First-principles data

Task: estimate the r²SCAN+rVV10 result for Se₂S (P2/c, No. 13).
Answer: net magnetic moment μ 0.00 μ_B/atom